First-principles data

ZnTe (F-43m), interstitial Fe by DFT-HSE06 (remark: the guest may have taken a host atom's site) => shortest Fe–Zn separation, defect charge 0 2.40 Å, shortest Fe–Zn separation, defect charge -1 2.46 Å